Q: What does RPBE give for an isolated H adatom on the clean (010) surface of NiSi (space group Pnma, shortest axis b) (remark: not checked against measurements; probably depends on the cell's size; the thin slab distorts; the surface is metastable, as it has a lower form)?
A: The adsorption energy relative to the free atom (negative = bound) is -2.719 eV.